Simulation summary

Task: estimate the DFT-r2SCAN result for CdPd2F6 in I41/amd.
Answer: volume 15.8 Å³ per atom

Task: estimate the DFT-r2SCAN result for orthorhombic Co2TlSbO6 in Cmcm, #63.
Answer: volume 14.7 Å³ per atom

Task: estimate the DFT-r2SCAN result for triclinic Mo4Cu2Gd2K3O20 in P1, #1.
Answer: energy of formation -2.17 eV per atom

Q: What does PBEsol, harmonic give for tetragonal Al2Y2SrO7 in I4/mmm, #139?
A: The lowest optical phonon at Γ (negative if imaginary) by PBEsol is 89 cm⁻¹, the highest phonon at Γ without the LO shift by PBEsol is 733 cm⁻¹, the lowest phonon among the waves that double the cell (negative if imaginary) by PBEsol is -129 cm⁻¹, the most imaginary phonon (negative, or 0 if there is none) by PBEsol is -129 cm⁻¹ and the top of the phonon spectrum by PBEsol is 806 cm⁻¹.